Computed values

crystal & case & functional & net atomic charge of hafnium in the Hirshfeld scheme [e] & integrated spin density on the Hf atom (Hirshfeld partitioning) \\
\hline
gaseous Hf(NMe2)3(NSi2H6)⁺ & doublet, rearranged, cation of: tris(dimethylamido)(disilylamido)hafnium & ωB97X-D3(BJ) & 0.71 & 0.01 \\